DFT results

[r²SCAN+D4] Te2O3F2 (Pmn21) (remark: without LO-TO splitting): highest zone-center phonon frequency = 792 cm-1
[r²SCAN+rVV10] Te7O12F4 (P1) (remark: without LO-TO splitting): highest zone-center phonon frequency = 835 cm-1
[r²SCAN+rVV10] bismuth tellurium chloride (BiTeCl) (P2_1/m, #11) (remark: without LO-TO splitting): highest zone-center phonon frequency = 171 cm-1
[r2SCAN meta-GGA] NaBiP2Se6 (P21) (remark: without LO-TO splitting): highest zone-center phonon frequency = 507 cm-1
[r²SCAN+rVV10] CsRb2I6Br (Cm) (remark: without LO-TO splitting): highest zone-center phonon frequency = 151 cm-1
[r²SCAN+rVV10] zinc(II) chloride (ZnCl2) (R3, #146) (remark: without LO-TO splitting): highest zone-center phonon frequency = 312 cm-1
[r²SCAN+rVV10] KCaBr3 (Cmcm) (remark: without LO-TO splitting): highest zone-center phonon frequency = 228 cm-1
[r²SCAN+D4] AlMoO4 (C2/m, #12) (remark: without LO-TO splitting): highest zone-center phonon frequency = 879 cm-1
[r2SCAN meta-GGA] CsGaO2 (Cmmm, #65) (remark: without LO-TO splitting): highest zone-center phonon frequency = 870 cm-1
[DFT (PBEsol)] GeOsS (Pmn21) (remark: without LO-TO splitting): highest zone-center phonon frequency = 455 cm-1
[HSE06 hybrid DFT] Na6H(CN2)2F (P-3m1, #164) (remark: without LO-TO splitting): highest zone-center phonon frequency = 2099 cm-1
[r2SCAN meta-GGA] LuIn2F9 (C2/c, #15) (remark: without LO-TO splitting): highest zone-center phonon frequency = 596 cm-1
[r2SCAN meta-GGA] Cu3PSe3S (Pmn21) (remark: without LO-TO splitting): highest zone-center phonon frequency = 441 cm-1
[r²SCAN+rVV10] BiRhSe (P2_13, #198) (remark: without LO-TO splitting): highest zone-center phonon frequency = 226 cm-1
[r²SCAN+rVV10] KBeF3 (Pnma) (remark: without LO-TO splitting): highest zone-center phonon frequency = 954 cm-1
[HSE06 hybrid DFT] Li4WO5 (I4, #79) (remark: without LO-TO splitting): highest zone-center phonon frequency = 821 cm-1